Simulation summary

[HSE06 with spin-orbit coupling] CuZn2GaTe4 (space group I-42m, tetragonal): excess of the least direct gap over the band gap by HSE06 with spin-orbit coupling = 0.00 eV, narrowing of HSE06's band gap by spin-orbit coupling = 0.27 eV